Compound, Space group, Case, Theory, Remark, Result
TiN (titanium nitride), "Fm-3m, #225", "cleavage through a sheet of Pt on Ti sites in the (100) plane, 2.79 Pt per nm² or 1 per 4 primitive cells of the plane, neutral cell, cut between atomic planes 2.12 Å apart, with Ti and N outermost on both sides", r²SCAN+rVV10 on r²SCAN geometries, not checked against measurements, "change in relaxed work of separation per Pt atom (bulk-to-surface segregation energy, negative if embrittling) -2.05 eV; relaxed (W_sep − W_sep,pure)/W_sep,pure -25.7 %; ideal work of separation to form two relaxed surfaces 2.66 J m-2"
amorphous indium gallium zinc oxide with an atomic ratio of In:Ga:Zn = 1:4:1, -, "In atom (bonded to 6 O; 3.61 Å from the defect) at interstitial H (charge -1; as H on metal; nearest metals Ga at 1.7 Å, Zn at 1.9 Å, Zn at 2.6 Å, Ga at 3.1 Å and Ga at 3.3 Å)", r2SCAN meta-GGA, "such values missed their lab check, which had only other elements; a learned potential made the glass; usually not the lowest form at this charge", C_Q(¹¹⁵In) -224 MHz; electric-field-gradient (EFG) asymmetry η 0.57
MoCl5 adsorbed on the hydroxylated (0001) surface of wurtzite ZnO with 5.6 bridging OH per nm², -, "coverage 0.92 per nm², reacted: split into MoCl4 (on O and Zn) and Cl (on Zn), 1 Mo-Cl bond opened", ωB97M-V//r²SCAN+rVV10, not checked against measurements; the slab has an unscreened polarization field; other products may be lower, "adsorption energy with surface reaction, referenced to the gas-phase molecule (exothermic negative) -5.51 eV"
4H-SiC, P63mc, "vanadium (V, which isn't a vacancy) on Si's site next to interstitial C, 4H polytype, charge +3, on the Si site with 4 C at 1.88 to 1.89 Å", r2SCAN meta-GGA, such values missed their lab check, "C 1s binding energy shift relative to defect-free bulk in the initial-state approximation (single atom 0.9 Å from the defect centre) 3.83 eV; C 1s binding energy shift relative to defect-free bulk in the initial-state approximation (single atom 1.5 Å from the defect centre) 3.11 eV; carbon 1s initial-state chemical shift in binding energy, referenced to the perfect lattice and averaged over the 2 atoms in the lower-valued of 2 distinct sets lying 2.1 Å from the centre of the defect 1.68 eV; C 1s BE(defective) − BE(pristine), initial state only, single atom, higher-valued of 2 kinds of site at 2.1 Å from the defect centre 2.29 eV; C 1s binding energy shift relative to defect-free bulk in the initial-state approximation (single atom 2.9 Å from the defect centre) 2.57 eV; C 1s ΔBE (initial state, defective minus perfect crystal, 2-atom average at 3.7 Å from the defect center) 0.97 eV"
CH3CHCH adsorbed on Al-terminated D023-ZrAl3(110), -, -, rev-vdW-DF2, this method missed its lab check, formation energy relative to CH4(g) and H2(g) 2.27 eV
Ru(0001)/a-SiO2/Ru(0001) (+1.1 O/nm²), -, Si atom (bonded to 3 O at 1.63 to 1.66 Å and 1 Si at 2.51 Å; 1.4 Å from the defect's centre; 4.8 Å into the amorphous SiO2 from the electrode's outer plane) at an O vacancy (3.8 Å into the amorphous SiO2 from the electrode's outer plane) in a stack, LAK ΔSCF on r²SCAN geometries, atoms' shifts narrowly missed their lab check; one small model of the interface; the oxide's binding energies are probably too high, "Si 2p CEBE (zero at E_F, scale calibrated to one measured line) 102.77 eV"
monoclinic HfO2(001) film on an amorphous SiO2 substrate, -, Hf atom (bonded to 6 O at 2.05 to 2.32 Å and 1 Si at 2.82 Å; 1.9 Å from the defect's centre; 1.0 Å into the monoclinic HfO2 from the interface) at an O vacancy (charge 0; 0.6 Å into the amorphous SiO2 from the interface) in a stack, HSE06 ΔSCF, atoms' shifts narrowly missed their lab check; one small model of the interface; the frozen core made Hf's shifts 21% too large in test molecules, Hf 4f core-level shift (CLS) referenced to the mean binding energy within the m-HfO2 in the absence of the defect 0.30 eV
hydroxylated h-La2O3(0001) with 10.0 OH nm⁻², -, "O atom (in C2H3O2; bonded to C, and to La of the surface; accepting an H bond from O; one of 2 alike) of reacted acetic acid (split into C2H3O2 (on La) and H (on O)), coverage 0.83 per nm²", r²SCAN ΔSCF on r²SCAN+rVV10 geometries, "not checked against measurements; one of several forms of this termination; the surface is metastable, as it has a lower form; other products may be lower; a little less sure, as it converged slowly", O 1s binding energy shift relative to O bonded to C in gas-phase AcOH -2.84 eV; core-hole screening part of the O 1s CLS relative to O bonded to C in an isolated AcOH molecule -1.78 eV
bare (0001) face of beta-Si3N4, -, "B atom (in B2H5; bonded to 3 H and B, and to N of the surface; B-B 1.85 Å, B-surface N 1.59 Å) of reacted B2H6 (split into B2H5 (on N and Si) and H (on Si)), coverage 0.67 per nm²", r²SCAN ΔSCF on r²SCAN+rVV10 geometries, "not checked against measurements; the surface is metastable, as it has a lower form; other products may be lower", chemical shift ΔE_b of the boron 1s binding energy relative to boron bonded to 4 hydrogen atoms and to boron in B2H6 vapour -1.19 eV; initial-state B 1s binding energy shift with respect to B bound to 4 H and another B in gaseous B2H6 0.59 eV; B 1s final-state shift vs. B with 4 H and one B as nearest neighbors in B2H6 vapor -1.78 eV
Cl_O in amorphous In-Ga-Zn-O (In:Ga:Zn = 4:1:1), -, "at an O site originally bonded to In at 2.12 Å, In at 2.15 Å, In at 2.17 Å, In at 2.20 Å, Fermi level at the conduction band minimum, against ½Cl2 and ½O2", HSE06 (relaxed in HSE06), a learned potential made the glass; not checked against measurements; one site in one model; includes a lasting rearrangement of the glass, E_f (q = +1) 1.62 eV
bixbyite In2O3, Ia-3, "Ir on In's site, charge +1, spin 1/2, on the In site with 6 O at a mean 2.18 Å, about Ci symmetry, nucleus: In with 6 O at 2.11 to 2.29 Å, 3.35 Å from the atom with the most spin, mean of 2 alike", DD-PBE0 on HSE06 geometries, the isotropic part lacks core polarization, isotropic part of the ¹¹⁵In hyperfine interaction 154 MHz; anisotropic ¹¹⁵In hyperfine interaction constant b (A∥ = a + 2b) 7.32 MHz
"Sc-substituted bare GaN(10-10) (single Sc, nearest same-type top-layer site not bonded to the reaction site)", -, "reaction Ga(CH3)3(g) → Ga(CH3)2* + CH3* (dissociative adsorption; Ga(CH3)2 goes to the N atom and CH3 to the Ga atom) at two bonded surface atoms (bare Ga and bare N), 1.32 nm² cell", transition-state theory on HSE06-D3(BJ)//r²SCAN+rVV10, r2SCAN+rVV10 missed its lab check on barriers, "lg(k/s⁻¹), adsorbed state → TS, at 700 °C 12.0; lg(k/s⁻¹), adsorbed state → TS, at 900 °C 12.1; lg(k/s⁻¹), adsorbed state → TS, at 1100 °C 12.1"
a-SiO2 with 4.1 OH/nm², -, "reaction O-H* + O-VOCl2* → (O)2VOCl* + HCl (later ligand exchange; following O-H* + VOCl3 → O-VOCl2* + HCl; the grafted V is bonded to one O of the surface), 1.45 nm² cell", RPBE//r²SCAN+rVV10, not checked against measurements; one patch of a glass that a learned potential made, "reaction energy with products at infinite separation 0.43 eV; reaction energy to the adsorbed products, before desorption 0.39 eV; energy cost of desorbing the gaseous product from the surface 0.05 eV"
TiN(001)/P4mm-PbZr0.5Ti0.5O3(001)/TiN(001) capacitor under short-circuit boundary conditions, -, "17 cation planes thick, ending in (Zr,Ti)O2, ordered alloy, rock-salt TiN strained to fit the film, abrupt single-domain model, at the interface that the polarization points toward", r²SCAN+rVV10, not checked against measurements; the electrode is strained by up to 5.5%, distance along the interface normal from the film's last cations to the 1st electrode layer 2.11 Å; buckling of the first electrode layer 0.09 Å; areal Bader charge density of the nearer half of the electrode 0.98 e/nm²; mean Bader charge on the outermost oxygen atoms of the film -1.32 e; signed distance from the film's outermost cation plane to its outermost oxygen atom (outward positive) -0.11 Å
Zr monomer at a close-packed step on Nb(110), -, -, transition-state theory on r²SCAN+rVV10 with PBEsol's prefactor, this method missed its lab check on barriers; the slab's magnetism may be an artefact, ledge-diffusion hop rate per path along the step bottom at 25 °C 3.5e+07 s⁻¹; ledge-diffusion hop rate per path along the step bottom at 100 °C 3.2e+08 s⁻¹; ledge-diffusion hop rate per path along the step bottom at 250 °C 3.9e+09 s⁻¹; ledge-diffusion hop rate per path along the step bottom at 400 °C 1.6e+10 s⁻¹
RhAl (rhodium aluminide), "Pm-3m, #221", "P trapped at a vacancy of Rh, P next to 8 Al and 6 Rh, including the vacancy's formation, P taken from P2 gas, removed Rh referred to the pure element", RPBE on rescaled r²SCAN geometries, not checked against measurements, heat of solution without zero-point correction 2.68 eV; impurity solution energy after r2SCAN zero-point correction 2.70 eV
bulk MgF2, P42/mnm, etch reaction MgF2(s) + 2 Htfac(g) → Mg(tfac)2(g) + 2 HF(g) (tfac = trifluoroacetylacetonate), HSE06-D3(BJ)//r²SCAN+rVV10, only r2SCAN+rVV10 has a lab check's verdict, "overall reaction energy, normalised to the number of atoms removed 2.50 eV"
gas-phase proton-transfer reaction SiHCl3 + (CH3)3CNH2 → SiHCl2NHC(CH3)3 + HCl, -, -, transition-state theory with Eckart tunneling on PBE0-D3(BJ)//ωB97X-D3(BJ), the same calculation in ωB97M-V missed its lab check on rates, log₁₀ of the rate coefficient in cm³ molecule⁻¹ s⁻¹ at 100 °C in the high-pressure limit -18.8; log₁₀ of the rate coefficient in cm³ molecule⁻¹ s⁻¹ at 200 °C in the high-pressure limit -18.1; log₁₀ of the rate coefficient in cm³ molecule⁻¹ s⁻¹ at 300 °C in the high-pressure limit -17.7; log₁₀ of the rate coefficient in cm³ molecule⁻¹ s⁻¹ at 400 °C in the high-pressure limit -17.4
WO3, P21/c, "N on O's site, on the 4e site with 2 W neighbours at a mean 1.97 Å, in the growth that favours it most, with chemical potentials relative to the elements of -1.03 eV for N and -2.3 eV for O", r²SCAN with HSE06 band edges, the defect may not keep this charge in a larger cell; not checked against measurements, energy of formation for net charge +6 with the electron chemical potential at the VBM -5.89 eV
isolated slab with 5 metal-atom layers built from bulk non-polar Pbcn HfO2 in the (111) orientation, -, "indexed on a 4.9 × 5.7 × 5.2 Å cell, with 1 HF taken up on each face per 48 Å² cell", one-shot HSE06 on r²SCAN+rVV10 orbitals and geometries, not checked against measurements; the bare film is only metastable; it may have no barrier to the lower form; only metastable, binding energy per adsorbed HF relative to the pristine film (negative for favorable binding) -2.421 eV
wurtzite-phase AlN(0001) layer between two platinum (111) contacts held at the same potential, -, "8 cation planes thick, fcc Pt strained to fit the film, abrupt single-domain model, with 1/3 H added for each outermost cation at its top interface, at the top electrode", PBEsol on r²SCAN+rVV10 geometries, the same calculation in r2SCAN+rVV10 missed its lab check; an electrode reconstructed; includes any change in the interface's bonding, n-type Schottky barrier for P away from the electrode relative to P toward it 0.02 eV
short-circuited Cr(001)/PbTiO3(001)/Cr(001) capacitor with a tetragonal P4mm film, -, "16 cation planes thick, ending in TiO2 below and PbO above, bcc Cr strained to fit the film, abrupt single-domain model, polarized toward the top interface, at the interface that the polarization points away from", r²SCAN+rVV10, not checked against measurements, O(film)–Cr(electrode) contacts per unit interface area 13.3 per nm²; shortest O(film)–Cr(electrode) distance 1.87 Å; mean contact distance d(O_film–Cr_electrode) 1.87 Å; Ti(film)–Cr(electrode) contacts per unit interface area 33.2 per nm²; shortest Ti(film)–Cr(electrode) distance 2.93 Å; mean contact distance d(Ti_film–Cr_electrode) 3.05 Å
product complex of the gas-phase protolysis Co(acac)2 + HI → Co(acac)I + Hacac, -, "quartet; Hacac: acetylacetone (enol), acac: acetylacetonate", ωB97X-D3(BJ), -, length of the Co–O bond that is cleaved in the reaction 2.05 Å; Mayer bond order of the Co–O bond broken in the reaction 0.29; length of the H–I bond that is cleaved in the reaction 4.89 Å; Mayer bond order of the H–I bond broken in the reaction 0.00; distance between the Co and I atoms that become bonded in the reaction 2.53 Å; Co-I MBO (bond formed on reaction) 0.88
F at the Σ13 (510)[001] symmetric tilt grain boundary in bcc W, -, one solute atom per 0.77 nm², RPBE, only its sign in r2SCAN was checked against measurements; the fracture surfaces are metastable, "effect of solute on work of separation, per solute atom, Rice-Wang (positive = cohesion-enhancing, negative = embrittling), ground-state solute site on either fracture surface -3.69 eV"